First-principles data

Calculations on TaCo4Ge5 [No. 123] with GGA-PBEsol yield a cell volume per atom of 13 Å3/atom. Calculations on V2WCr2 [No. 166] with GGA-PBEsol yield a cell volume per atom of 13 Å3/atom. With GGA-PBEsol, we obtain for BGa3Al3Sb7 [No. 160] a cell volume per atom of 27 Å3/atom. With PET-OMAD-S (machine-learned potential), we obtain for CdAlPS [No. 160] a cell volume per atom of 22 Å3/atom.